Computed values

Formula, System, Method, Remark, Result
"slab model of the orthorhombic Pbcn ZrO₂ (001) surface (free-standing, 6 cation layers)", "orientation given for a 5.0 × 5.6 × 5.2 Å bulk cell, each surface carrying 2 adsorbed H₂O per 28 Å²", r2SCAN+rVV10, not checked against measurements; the Pbcn crystal isn't quite a minimum; it may have no barrier to the lower form; only metastable, average bond distance in metal layer 1 counting inward from the surface (mean of top and bottom) 2.100 Å; average bond distance in metal layer 2 counting inward from the surface (mean of top and bottom) 2.099 Å; average bond distance in metal layer 3 counting inward from the surface (mean of top and bottom) 2.097 Å
vacuum-separated Hf₀.₅Zr₀.₅O₂ (001) slab containing 6 cation planes and constructed from the tetragonal structure (space group P42/nmc), "indexed using lattice parameters 3.6, 3.6 and 5.2 Å, Hf planes alternating with Zr planes, 1 exchange(s) of type O → 2 Cl per 26 Å² on each of the two surfaces", r2SCAN+rVV10, "not checked against measurements; the film left that phase as it relaxed, and what it became depends on the search", average bond distance in metal layer 1 counting inward from the surface (mean of top and bottom) 2.142 Å; average bond distance in metal layer 2 counting inward from the surface (mean of top and bottom) 2.130 Å; average bond distance in metal layer 3 counting inward from the surface (mean of top and bottom) 2.118 Å
"m-HfO₂ (011) slab in vacuum (P21/c, 8 cation layers)", "relaxed in-plane lattice parameters, as-cut surface areas, clean surfaces", r2SCAN+rVV10, not checked against measurements, average bond distance in metal layer 1 counting inward from the surface (mean of top and bottom) 2.061 Å; average bond distance in metal layer 2 counting inward from the surface (mean of top and bottom) 2.118 Å; average bond distance in metal layer 3 counting inward from the surface (mean of top and bottom) 2.124 Å; average bond distance in metal layer 4 counting inward from the surface (mean of top and bottom) 2.127 Å